Calculated properties

DFT-PBEsol gives RhRb5TeO2 (P4/mmm) (at the lattice parameters of Rb5RhSeO2) a Hill-averaged shear modulus G_H of 11.32 GPa, an E_VRH of 29.72 GPa, a c11 of 46.35 GPa, a c12 of 10.77 GPa, a c13 of 16.10 GPa and a c33 of 63.46 GPa.

PET-OMat-S (machine-learned potential) predicts that Sn2Ge2SSeTe2 (R3m) has a Hill-averaged shear modulus G_H of 15.74 GPa, an E_VRH of 39.93 GPa, a c11 of 66.82 GPa, a c12 of 19.26 GPa, a c13 of 20.76 GPa and a c33 of 27.63 GPa.

DFT-HSE06 predicts that MoCuO4 (Cmmm) has a Hill-averaged shear modulus G_H of 55.62 GPa, an E_VRH of 138.7 GPa, a largest local spin magnetic moment μ_spin of 0.755 Bohr magnetons, a ν_H of 0.247, an aggregate compressional wave velocity V_P of 5.618 km s⁻¹ and a v_t (polycrystal) of 3.256 km s⁻¹.

EAM (force field) gives AgNi3Co4 (P-4m2) a Hill-averaged shear modulus G_H of 52.52 GPa, an E_VRH of 140.7 GPa, a c11 of 184.9 GPa, a c12 of 126.9 GPa, a c13 of 128.3 GPa and a c33 of 181.5 GPa.

MACE-MPA-0 (machine-learned potential) gives BiLuMg2O6 (R3) a Hill-averaged shear modulus G_H of 69.70 GPa, an E_VRH of 178.0 GPa, a c11 of 238.1 GPa, a c12 of 101.2 GPa, a c13 of 80.78 GPa and a c33 of 203.7 GPa.

MACE-MPA-0 (machine-learned potential) predicts that VTaZr2Ge2 (Immm) has a Hill-averaged shear modulus G_H of 69.25 GPa, an E_VRH of 178.7 GPa, a ν_H of 0.290, an aggregate compressional wave velocity V_P of 5.199 km s⁻¹, a v_t (polycrystal) of 2.828 km s⁻¹ and an elastic Debye temperature θ_D of 359.1 K.

PET-OMat-S (machine-learned potential) predicts that Al5NbTi2 (I4/mmm) has a Hill-averaged shear modulus G_H of 70.41 GPa, an E_VRH of 176.3 GPa, a c11 of 176.6 GPa, a c12 of 80.81 GPa, a c13 of 92.96 GPa and a c33 of 180.0 GPa.

DFT-PBEsol predicts that ordered Ba0.5Sr0.5PbSe2 (P2/m) has a Hill-averaged shear modulus G_H of 25.66 GPa, an E_VRH of 65.29 GPa, a ν_H of 0.272, an aggregate compressional wave velocity V_P of 3.555 km s⁻¹ and a v_t (polycrystal) of 1.989 km s⁻¹.

Measurements on ZrO2 (Fm-3m) find a Young's modulus of 210 GPa (cubic), a C11 of 410 GPa (cubic, single crystal), a C12 of 110 GPa (cubic, single crystal) and a C44 of 60 GPa (cubic, single crystal, Y2O3-stabilised, 4-20 wt% Y2O3). Measurements on ZrO2 (baddeleyite, P21/c) find a shear modulus of 97 GPa. rVV10+U predicts that fluorite zirconium(IV) oxide has a Hill-averaged shear modulus G_H of 102.6 GPa, an E_VRH of 268.7 GPa, a c11 of 514.8 GPa, a c12 of 95.75 GPa and a c44 of 60.79 GPa.

PET-OMAD-S (machine-learned potential) predicts that Cd6Se5Te (P-3m1) has a Hill-averaged shear modulus G_H of 27.51 GPa, an E_VRH of 72.04 GPa, a c11 of 96.84 GPa, a c12 of 41.54 GPa, a c13 of 49.14 GPa and a c33 of 92.69 GPa.

SG4 gives RuNbLiSi (F-43m) a Hill-averaged shear modulus G_H of 97.39 GPa, an E_VRH of 250.5 GPa, a c11 of 276.1 GPa, a c12 of 154.7 GPa and a c44 of 133.7 GPa.

SevenNet-0 (machine-learned potential) predicts that PdFeLaSb2 (P4/nmm) has a Hill-averaged shear modulus G_H of 22.02 GPa, an E_VRH of 59.89 GPa, a c11 of 112.8 GPa, a c12 of 37.44 GPa, a c13 of 61.64 GPa and a c33 of 94.94 GPa.

DFT-PBEsol gives Li6PO5Br (F-43m) a Hill-averaged shear modulus G_H of 34.25 GPa, an E_VRH of 87.14 GPa, a c11 of 105.0 GPa, a c12 of 43.14 GPa and a c44 of 36.64 GPa.

DFT-PBEsol predicts that NaMgScI6 (P312) has a Hill-averaged shear modulus G_H of 7.55 GPa, an E_VRH of 19.58 GPa, a c11 of 33.38 GPa, a c12 of 14.33 GPa and a c13 of 9.03 GPa.

SevenNet-l3i5 (machine-learned potential) predicts that Ru2VO6 (Cmmm) (remark: doubtful: it relaxed to a cell whose proportions differ from the given one's by over 8%) has a Hill-averaged shear modulus G_H of 65.01 GPa, an E_VRH of 173.5 GPa, an energy difference ΔE with respect to the P42/mnm ordered configuration of 3.198 meV per atom, a ν_H of 0.334, an aggregate compressional wave velocity V_P of 6.580 km s⁻¹ and a v_t (polycrystal) of 3.282 km s⁻¹.

r²SCAN+D3(BJ) predicts that ZrHfSeO5 (Pm) has a Hill-averaged shear modulus G_H of 37.91 GPa, an E_VRH of 97.29 GPa and a ν_H of 0.283.

SevenNet-0 (machine-learned potential) predicts that In2Al3N3P2 (R3m) (remark: doubtful: it relaxed to a cell whose proportions differ from the given one's by over 8%) has a Hill-averaged shear modulus G_H of 21.29 GPa, an E_VRH of 58.71 GPa, a c11 of 100.5 GPa, a c12 of 45.37 GPa, a c13 of 90.80 GPa and a c33 of 183.0 GPa.

SevenNet-0 (machine-learned potential) gives Na2MgCdF6 (R3) a Hill-averaged shear modulus G_H of 24.07 GPa, an E_VRH of 62.89 GPa, a c11 of 94.27 GPa, a c12 of 44.13 GPa, a c13 of 36.46 GPa and a c33 of 71.61 GPa.

MACE-MPA-0 (machine-learned potential) gives Pb3SnCd2Se6 (P-3m1) a Hill-averaged shear modulus G_H of 16.38 GPa, an E_VRH of 44.15 GPa, a c11 of 68.00 GPa, a c12 of 39.93 GPa, a c13 of 37.90 GPa and a c33 of 68.94 GPa.

DFT (LDA) predicts that γ-palladous chloride (P21/c) has a Hill-averaged shear modulus G_H of 15.24 GPa, an E_VRH of 40.14 GPa and a ν_H of 0.317.

DFT-PBEsol predicts that AlNa2BO4 (I-4) has a Hill-averaged shear modulus G_H of 56.88 GPa, an E_VRH of 144.7 GPa, a c11 of 222.5 GPa, a c12 of 42.60 GPa and a c13 of 84.29 GPa.

PET-OMat-S (machine-learned potential) gives GaCu2Fe (P4/mmm) a Hill-averaged shear modulus G_H of 58.98 GPa, an E_VRH of 155.1 GPa, a c11 of 185.9 GPa, a c12 of 125.1 GPa, a c13 of 112.1 GPa and a c33 of 187.5 GPa.

PET-OMat-S (machine-learned potential) predicts that Pd6Fe5Ge (Immm) has a Hill-averaged shear modulus G_H of 57.85 GPa, an E_VRH of 152.4 GPa, a ν_H of 0.317, an aggregate compressional wave velocity V_P of 4.709 km s⁻¹, a v_t (polycrystal) of 2.436 km s⁻¹ and an elastic Debye temperature θ_D of 336.4 K.

MACE-MPA-0 (machine-learned potential) gives Ni3GeSe4 (Pc) a Hill-averaged shear modulus G_H of 14.07 GPa, an E_VRH of 39.61 GPa, a frequency of the highest optical mode at Γ in the computed cell of 247.9 1/cm, an energy difference ΔE with respect to the I-42m ordered configuration of 21.91 meV per atom, a ν_H of 0.408 and an aggregate compressional wave velocity V_P of 3.908 km s⁻¹.

PET-MAD-S 1.6 (machine-learned potential) gives La2Pt (Pnma) a Hill-averaged shear modulus G_H of 15.57 GPa, an E_VRH of 42.57 GPa, a ν_H of 0.367, an aggregate compressional wave velocity V_P of 2.831 km s⁻¹, a v_t (polycrystal) of 1.297 km s⁻¹ and an elastic Debye temperature θ_D of 142.8 K.

PET-OMat-S (machine-learned potential) gives PtRuW2 (P4/mmm) a Hill-averaged shear modulus G_H of 157.0 GPa, an E_VRH of 399.2 GPa, a c11 of 414.4 GPa, a c12 of 261.0 GPa, a c13 of 194.5 GPa and a c33 of 494.2 GPa.

PET-OMat-S (machine-learned potential) gives Ga2Ti5 (C2/m) a Hill-averaged shear modulus G_H of 57.22 GPa, an E_VRH of 146.7 GPa, a ν_H of 0.282, an aggregate compressional wave velocity V_P of 5.862 km s⁻¹, a v_t (polycrystal) of 3.232 km s⁻¹ and an elastic Debye temperature θ_D of 422.0 K.

DFT-PBEsol gives MoRuNb2 (P4/mmm) (remark: doubtful: differences from other cells or methods may come from unequal k-meshes, smearings or other settings) a Hill-averaged shear modulus G_H of 98.64 GPa, an E_VRH of 261.1 GPa, a c11 of 421.1 GPa, a c12 of 170.8 GPa, a c13 of 150.9 GPa and a c33 of 432.9 GPa.

PET-MAD-S 1.6 (machine-learned potential) predicts that ordered Sc2Si0.5Ge0.5S (Cmmm) has a Hill-averaged shear modulus G_H of 55.82 GPa, an E_VRH of 136.5 GPa, a ν_H of 0.223, an aggregate compressional wave velocity V_P of 6.508 km s⁻¹, a v_t (polycrystal) of 3.886 km s⁻¹ and an elastic Debye temperature θ_D of 476.9 K.

DFT-PBEsol predicts that Al2Ir2FeMnHf2 (P-4m2) has a Hill-averaged shear modulus G_H of 99.31 GPa, an E_VRH of 257.5 GPa, a c11 of 351.6 GPa, a c12 of 126.2 GPa, a c13 of 153.8 GPa and a c33 of 328.7 GPa.

DFT-PBEsol predicts that Ta2Mg2O7 (Fd-3m) has a Hill-averaged shear modulus G_H of 89.97 GPa, an E_VRH of 223.5 GPa, a c11 of 275.3 GPa, a c12 of 78.74 GPa and a c44 of 84.83 GPa.

PET-OMat-S (machine-learned potential) gives K2Al2S3Te (C2) a Hill-averaged shear modulus G_H of 11.22 GPa, an E_VRH of 29.70 GPa, a ν_H of 0.323, an aggregate compressional wave velocity V_P of 4.102 km s⁻¹, a v_t (polycrystal) of 2.098 km s⁻¹ and an elastic Debye temperature θ_D of 227.8 K.